Simulation summary

* hydroxylated α-cristobalite SiO2(101) (single silanols, 4.9 OH/nm²), O atom (in C9H17N2O3Zr; bonded to 2 O) of the adsorbed product of the step O-Zr(C5H5)(NMe2)2* + O3 → O-Zr(NMe2)2(C5H5O3)* (earlier: ZrCp(NMe2)3 binds at O-H and loses NMe2 as HNMe2), coverage = 0.61/nm2: PBEsol ΔSCF on r²SCAN+rVV10 geometries (remark: its lab check passed, but had no case like this; the product may have lower forms; less sure, as electrons probably drifted into a level that the hole pulls down) O 1s BE (vs. E_vac of the adsorbate-free surface, one-point calibration to experiment) 540.07 eV, oxygen 1s core-electron binding energy shift (ΔCEBE) from the same level in the substrate 2.13 eV